{"formula": "Cu", "sg": "Fm-3m", "case": "(9 9 -1) surface, unreconstructed, vicinal to (110)", "xc": "r2SCAN+rVV10 on rescaled PBEsol geometries", "remark": "not checked against measurements", "vacuum work function [eV]": 4.50}
{"formula": "W", "sg": "Im-3m", "case": "(5 4 -1) surface, unreconstructed, vicinal to (110)", "xc": "RPBE on rescaled PBEsol geometries", "remark": "not checked against measurements", "vacuum work function [eV]": 4.47}
{"formula": "PtSi (platinum silicide)", "sg": "Pnma, #62", "case": "(100) surface, outer planes as cut: Pt/Pt/Si/Si at depths of 0.0/0.1/1.0/1.9 Å, axes: 5.7 × 3.6 × 6.0 Å", "xc": "RPBE//rev-vdW-DF2", "remark": "not checked against measurements", "vacuum work function [eV]": 5.04, "measured": "PtSi (Pnma): work function = 4.97 eV"}
{"formula": "NiSi2 (nickel disilicide)", "case": "(553) surface, fluorite structure, unreconstructed, terrace ending in a whole Si-Ni-Si layer, vicinal to (111), lowest-energy edge termination in PBEsol at midway chemical potentials, whose least coordinated atom is Ni with 6 neighbours, stoichiometric", "xc": "LDA on rescaled PBEsol geometries", "remark": "not checked against measurements", "vacuum work function [eV]": 4.81}
{"formula": "RuAl", "sg": "Pm-3m", "case": "(100) surface, outer planes as cut: Al/Ru/Al/Ru at depths of 0.0/1.5/3.0/4.5 Å", "xc": "optB88-vdW//rev-vdW-DF2", "remark": "not checked against measurements", "vacuum work function [eV]": 3.36}
{"formula": "Ta(110) with Ti in a quarter of its top layer", "xc": "r2SCAN+rVV10", "remark": "the slab's magnetism may be an artefact; the added element's arrangement is assumed", "vacuum work function [eV]": 4.79}
{"formula": "Ni2Si (dinickel silicide)", "sg": "Pnma, #62", "case": "(100) surface, outer planes as cut: Ni/Ni/Ni/Ni at depths of 0.0/0.6/1.1/1.7 Å, axes: 5.0 × 3.7 × 7.0 Å", "xc": "optB88-vdW//rev-vdW-DF2", "remark": "not checked against measurements", "vacuum work function [eV]": 4.80, "measured": "Ni2Si (Pnma): work function = 4.79 eV (polycrystal)"}
{"formula": "Si (silicon)", "sg": "Fd-3m, #227", "case": "(111) cleavage through a layer of substitutional Ga on Si sites, 1.95 Ga per nm² or 1 per 4 primitive cells of the plane, neutral cell, cut between atomic planes 2.36 Å apart, with Ga on the relaxed surface after cleaving", "xc": "r²SCAN", "remark": "may depend on the slab's thickness", "vacuum work function (of the face with Ga) [eV]": 4.76}